optB88-vdW+U+SOC predicts that N substituting for O (4-fold site) in ordered Zr<sub>0.75</sub>Ti<sub>0.25</sub>O<sub>2</sub> [P-43m] (12.5% N substitution) has a net spin magnetization integrated over the cell of 1 Bohr magnetons, a largest atomic spin magnetic moment of 0.401 Bohr magnetons and a largest orbital moment magnitude on any atom of 0.002 Bohr magnetons.
DFT (PBEsol) predicts that Ga substituting for Se in silver selenite [P2<sub>1</sub>/c] (1/8 substitution) has a net spin magnetization integrated over the cell of 0.996 Bohr magnetons and a largest atomic spin magnetic moment of 0.176 Bohr magnetons.